[DFT (r2SCAN)] F6GeRa (F-43m), (110) slab: surface energy σ = 0.23 J/m^2
[DFT (r2SCAN)] Ba3Ir2Mg2O12Sr (Pn-3m): net magnetization per magnetic atom after relaxation of the spin directions = 0.00 Bohr magnetons